Simulation summary

| Compound | Space group | Method | Remark | Formation energy per atom [eV atom⁻¹] |
|---|---|---|---|---|
| AgInAu | Ima2 | HSE06 | doubtful: it includes the strain energy of another functional's geometry | -0.08 |
| Ni4TiGe3 | Im-3m | r2SCAN+rVV10 | - | -0.23 |
| Hf2TiMnAl3 | P6mm | LDA | doubtful | -0.28 |
| CaTl<sub>2</sub>Cl<sub>4</sub> | C2/m | LDA | doubtful: it includes the strain energy of another functional's geometry | -1.70 |
| SnGe | Cm | PBEsol | - | 0.17 |
| Mg<sub>2</sub>Pd | P-3m1 | HSE06 | doubtful: it includes the strain energy of another functional's geometry | -0.59 |
| triclinic RbLi2InBr4Cl2 | P-1, no. 2 | PET-MAD-S 1.6 (machine-learned potential) | - | -1.72 |
| AuInTe4 | C2/m | PET-OMat-S (machine-learned potential) | - | -0.13 |
| ZrVMo | Imma | BEEF-vdW | doubtful: it includes the strain energy of another functional's geometry | -0.11 |
| TiAlTa<sub>2</sub>C<sub>4</sub> | P2/m | r2SCAN+D3(BJ)+SOC | - | -0.62 |
| orthorhombic MgGeN2 | Pna21 | PBEsol | - | -0.67 |
| Ba2Mg3Zn | R-3m | mBEEF | - | -0.08 |
| ZrTiAu | Imma | PET-OMAD-S (machine-learned potential) | - | -0.37 |
| MnWV<sub>4</sub> | F-43m | MACE-MPA-0 (machine-learned potential) | - | 0.08 |
| La<sub>2</sub>H<sub>2</sub>ClI<sub>3</sub> | P3m1 | PET-OMat-S+D3(BJ) (machine-learned potential) | - | -1.71 |
| AgHg<sub>2</sub>AlTe<sub>4</sub> | I-42m | LAK | doubtful: it includes the strain energy of another functional's geometry | -0.21 |
| PtGeSi | Imm2 | HSE06 | - | -0.04 |
| HfTe | P-6m2 | r²SCAN | - | -0.77 |
| ZrReS<sub>4</sub> | Cm | r²SCAN | doubtful: it includes the strain energy of another functional's geometry | -1.09 |
| Sn<sub>2</sub>Pb<sub>3</sub>Se<sub>6</sub> | C2 | r2SCAN+SOC | - | -0.46 |
| NbRu<sub>3</sub> | I4/mmm | RPA@r2SCAN | - | -0.09 |
| Ti<sub>3</sub>Ga<sub>5</sub> | Pmmm | PBEsol | - | -0.50 |
| Mg<sub>2</sub>Pb<sub>2</sub>Se<sub>3</sub>Te | Cm | MS0 | doubtful: it includes the strain energy of another functional's geometry | -0.78 |
| CdPd<sub>2</sub>Cu | Fm-3m | r2SCAN+rVV10 | - | -0.29 |